Computed values

grain-boundary In in fcc Rh, S11 (113)[1-10] symmetric tilt boundary, replacing Rh at the most compressed boundary site, coverage of one solute atom per 0.84 nm²
functional: DFT (r2SCAN)
remark: this method missed its lab check
segregation energy from a substitutional site in bulk Rh (negative if bound): 0.04 eV

Ge at the coincidence interface of Rh(111) with N-terminated TiN(111), substituting on the most compressed Rh site, one solute atom per 1.00 nm², matched at 16:13 surface cells, rotated by 13.9°, TiN strained by -0.4% and -0.4%
functional: DFT (r2SCAN)
remark: not checked against measurements; an idealized interface, with no sites tried inside the TiN
segregation energy from a substitutional site in bulk Rh (negative if bound): -0.03 eV

Mn at the Rh(111)/TaN(0001) coincidence interface with N-terminated WC-type TaN, solute on the most compressed Rh site, one per 1.00 nm², 16:13 cell match, 13.9° rotation, TaN strain 1.5% and 1.5%
functional: DFT (r2SCAN)
remark: not checked against measurements; an idealized interface, with no sites tried inside the TaN
segregation energy from a substitutional site in bulk Rh (negative if bound): -0.32 eV